crystal  system  functional  remark  minimum Ta–Cu separation [angstrom]  minimum Ta–Al separation [angstrom]  change in grain boundary normal expansion with respect to the clean boundary [angstrom]
Ta substituting for Cu at the Σ5 (310)[001] symmetric tilt grain boundary in θ-CuAl2  boundary loaded with 1.1 solute atoms per nm²  r2SCAN  may include another fault beside the boundary; a lower, rearranged form isn't counted  2.60  2.67  0.07